Calculations on the (100) surface plane of tetragonal PNbS4 (I-4, #82) (film 8.4 angstroms in thickness) with revPBE (remark: doubtful: it includes the strain energy of another functional's geometry) yield an E_surf of 0.10 J/m2. With DFT-PBE, we obtain for rhombohedral WSiC2 (R3m, #160) (remark: without LO-TO splitting) a highest-frequency Γ mode without LO–TO splitting of 765 cm-1. In experiments on Cd (P63/mmc), a = 2.98, c = 5.62 Å (hcp, 298 K). Calculations on hcp elemental cadmium (P63/mmc, #194) with DFT-PBEsol yield a lattice constant a of 2.921 angstrom and a lattice parameter c of 5.688 angstrom. With EAM (force field), we obtain for PdNi2 (C2/c) a min. optical phonon freq. at Γ (imag. as negative) of 90.76 cm-1. With PBE+D3(BJ), we obtain for the Ta_Hf defect in trigonal HfNbS4 (P-3m1, #164) (substituted fraction x = 1/4) (remark: doubtful) a D(E) averaged from about 0.4 eV below to about 0.4 eV above EF of 0.409 states/eV per atom. Calculations on the In_Al defect in hcp aluminium (In doping level: 3.12%) with r2SCAN+rVV10 yield a D(E) averaged from about 0.4 eV below to about 0.4 eV above EF of 0.374 states/eV per atom. Calculations on a thin (0001)-oriented layer of RhPd2 (around 14 Å thick, {111} surface in the parent cubic setting, substitutional Pt on the outermost Pd sites) with DFT-PBEsol yield a D(E) averaged from about 0.2 eV below to about 0.2 eV above EF of 2.057 states/eV per atom and a highest spin magnetic moment among all atomic sites of 0.000 μB. Calculations on the neutral Vac_In defect (site 2 of 2) in rhombohedral indium(II) sulfide (R3m, #160) (simulation box of 28 atoms) with PBE+D3(BJ) yield an average nearest-neighbor outward relaxation at the defect site of -0.764 angstrom and a largest host-atom relaxation distance of 1.351 angstrom. With rev-vdW-DF2, we obtain for the P_Se defect in 1T-tantalum(IV) selenide (5.56% P doping, -3% biaxial strain in the (0001) plane) a D(E) averaged from about 0.4 eV below to about 0.4 eV above EF of 0.396 states/eV per atom. Calculations on rhombohedral RhPt (R-3m, #166) with DFT-PBEsol yield an E_form of 0.00 eV/atom. With DFT-PBE, we obtain for a two-dimensional structure of ordered Al0.5Ga0.5Se (remark: doubtful: the cell and its end members may not have kept one structure) an enthalpy of mixing from the two-dimensional end members GaSe and AlSe of the same structure type of -14.12 meV/atom. Calculations on monoclinic ordered AlP0.75As0.25 (Pm, #6) with DFT (LDA) yield a bulk modulus K of 85 GPa.